Simulation summary

At the r2SCAN+SOC level, orthorhombic PdLi2Au4 [Immm, #71] shows a density of states within about 0.4 eV of the Fermi level of 0.296 states/eV per atom. At the DFT-HSE06 level, antimony incorporated on the bismuth sublattice (Sb_Bi) in rhombohedral BiCsSe2 [R-3m, #166] (1/7 substitution) shows a calculated widest gap near the Fermi level of 1.331 eV and a calculated gap between filled and empty levels of 1.331 eV.